## PbTiO3/CaHfO3 on SrZr0.25Ti0.75O3(001)
a dielectric-dependent hybrid + SOC results
hole barrier from the first layer into the second: 1.42 eV
computed first layer's gap: 2.43 eV
computed second layer's gap: 6.71 eV

## LaErIr2 in P4/mmm, (101) surface
PBEsol results
surface energy: 1.46 J/m2

## In0.5Al0.125Ga0.375As/In0.3125Al0.6875As0.875P0.125 interface (substrate: InP(001))
HSE06 + SOC results
electron barrier from the first layer into the second: 0.696 eV
hole barrier from the first layer into the second: 0.243 eV
computed first layer's gap: 0.825 eV

## TaSi2/GaP (001) interface
r2SCAN results
interface energy: 1.54 J/m²

## Ni (001)/N-terminated ε-TaN-type TaN (11−21) stack
r²SCAN+rVV10 results
work of separation: 3.41 J/m²
work of adhesion (at most twice the metal's surface energy): 3.41 J/m²
contact angle: 80.2 degrees
spacing: 1.42 Å

## rhombohedral LaAlO3 (01-12)/orthorhombic Bi2TeO5 (100)
r²SCAN+rVV10 results
shortest distance across: 2.11 Å

## L12 HfIr3 (110)/rhombohedral LaAlO3 (10-14)
r²SCAN+rVV10 with HSE06 band edges results
remark: this method failed a lab check: a barrier's change between two metals on one substrate
electron barrier: 1.51 eV
hole barrier: 3.73 eV

## perovskite Ti3AlC (100)/orthorhombic AlTaO4 (010)
r²SCAN+rVV10 results
shortest distance across: 2.02 Å
interface dipole: 1.07 eV